SrTiTeO6 in P312, free holes by HSE06 + spin-orbit coupling (remark: The holes are so heavy that they may hop rather than move in bands, which the calculation assumes) → Seebeck coefficient α for a doping density of 1e+18/cm³ at 600 K 826 μV/K, Seebeck coefficient α for a doping density of 1e+19/cm³ at 600 K 628 μV/K, Seebeck coefficient α for a doping density of 1e+20/cm³ at 600 K 429 μV/K, Seebeck coefficient α for a doping density of 1e+21/cm³ at 600 K 229 μV/K